{"compound": "NaRuO2", "space_group": "Fd-3m", "method": "SCAN", "magnetization M [μB/atom]": 0.2}
{"compound": "Li11NiV3O10F5", "space_group": "C2", "method": "r2SCAN+U", "calculated density [g/cc]": 3.56, "energy relative to the most stable decomposition products [meV atom⁻¹]": 39}
{"compound": "ScZr2N3", "space_group": "P6_3mc", "method": "r²SCAN", "lowest Γ-point optical vibrational wavenumber [cm^-1]": 88, "highest Γ-point phonon frequency without LO–TO splitting [cm^-1]": 611}
{"compound": "GdFe3O6", "space_group": "Pnma", "method": "HSE06, on the structure from r2SCAN", "electronic contribution to the relative permittivity at the HSE06 level": 5.30}
{"compound": "RbNa2Sc(PO4)2", "space_group": "P-3m1", "method": "r²SCAN", "high-frequency dielectric constant": 2.78, "lowest Γ-point optical vibrational wavenumber [cm^-1]": -126, "wavenumber of the highest vibrational mode at the Brillouin zone center with TO–LO splitting [cm^-1]": 1221}
{"compound": "Pb4MgSe5", "space_group": "C2/m", "system": "temperature: 600, bands: hse06, doping: 19", "method": "Boltzmann transport at a constant relaxation time (r2SCAN's bands fitted to HSE06's, with spin-orbit coupling)", "thermoelectric power from the band structure alone for 10¹⁹ electrons/cm³ at 600 K [μV/K]": -296, "electron conductivity effective mass at 600 K and a carrier concentration of 10¹⁹ cm⁻³ [m0]": 0.25, "complexity factor at 600 K under 10¹⁹ cm⁻³ electron doping": 2.7, "n-type PF_max (600 K, τ = 10 fs) [μW/(cm K²)]": 21.7, "maximum n-type power factor along the best axis at 600 K (τ = 10 fs) [μW/(cm K²)]": 31.1, "ratio of the maximum n-type power factor along the best axis to the worst-axis power factor at the same carrier concentration and 600 K": 2.4}
{"compound": "La8LuSc5Al2O24", "space_group": "P-1", "method": "HSE06", "computed E_g (with SOC) [eV]": 5.83}
{"compound": "InMoS3", "space_group": "P312", "method": "rev-vdW-DF2", "calculated density [g/cc]": 4.76, "energy relative to the most stable decomposition products [meV atom⁻¹]": 29}
{"compound": "indium(I) chloride", "space_group": "Fm-3m", "lab value": "InCl (II): formation enthalpy = -44.5 kcal/mol (298 K)", "method": "r²SCAN", "E_form [eV atom⁻¹]": -0.9}
{"compound": "Ag2CdSiTe4", "space_group": "I-42m", "method": "HSE06", "computed band gap [eV]": 1.1}
{"compound": "Mn4Ti3Ge5O20", "space_group": "P-1", "method": "r2SCAN+U", "cell volume per atom [Å^3/atom]": 12}
{"compound": "Pb2HgSe3", "space_group": "R3m", "method": "HSE06", "computed E_g^dir [eV]": 0.98}